Sn$_4$La$_{10}$O$_3$ [I4/mmm, No. 139], Sn-site Al ($\mathrm{Al_{Sn}}$) (9-fold site), 1 in every 8 substituted / PET-MAD-S 1.6 (machine-learned potential) / substitution energy: 1.5 eV
ordered Ge$_{0.75}$Si$_{0.25}$ [R3m, No. 160], Ge-site P ($\mathrm{P_{Ge}}$) (site 1 of 6), 1 in every 24 substituted / DFT-PBEsol / substitution energy: 0.4 eV